DFT results

Crystal  Symmetry  System  Method  Remark  Result
molybdenum  Im-3m, #229  Cd diffusion by exchange with a vacancy, on Mo's site, paired with a vacancy of Mo  PBEsol on r2SCAN geometries  the same calculation in r2SCAN missed its lab check on differences between solutes  intrinsic diffusion activation energy (equilibrium vacancies) 3.87 eV; Ea for diffusion at constant cv 0.89 eV
Rh in place of one Mo atom 1.7 Å below the Si-terminated hexagonal MoSi2(10-11) surface  -  -  rev-vdW-DF2  this method missed its lab check on pure metals  energy to replace one molybdenum atom with rhodium using the elemental solids as reservoirs -0.14 eV; E_seg (vs. equivalent site 4.6 Å deep, negative when this site is preferred) -0.50 eV
isolated In adatom on the clean (010) surface of NiSi (space group Pnma, shortest axis b)  -  -  r2SCAN+rVV10  this method missed its lab check on metal adatoms; probably depends on the cell's size; the thin slab distorts; the surface is metastable, as it has a lower form  adsorption energy relative to the free atom (negative = bound) -3.461 eV
amorphous In-Ga oxide (In:Ga = 3:1)  -  hydroxyl's H at interstitial H (charge -1; with two electrons trapped on metals)  HSE06 on r2SCAN geometries  such values missed their lab check, which had only other elements; a learned potential made the glass; most sites may ionize in a larger cell; some sites aren't minima in HSE06; some sites include a lasting rearrangement of the glass; most sites are probably less stable than at charge +1  ²H quadrupole coupling constant magnitude C_Q averaged over the 9 sites where the parent O is coordinated by 3 In 0.202 MHz; site-averaged ²H NMR quadrupolar coupling magnitude C_Q (4 sites whose oxygen is bonded to 1 indium and 1 gallium neighbours) 0.212 MHz